Simulation summary

Compound	Symmetry	Theory	Lowest optical phonon at the zone centre (negative if imaginary) [cm⁻¹]
tetragonal Mn2FeNi	#123	MACE-MPA-0 (machine-learned potential)	104.5
monoclinic Ga2Al2SbAs3	#8	GFN1-xTB (tight binding)	18.74